First-principles data

Compound & Symmetry & Theory & Remark & Calculated band gap Eg [eV] \\
\hline
CsCu2I3 & Cmcm & B3LYP & it relaxed far from the starting structure & 3.65 \\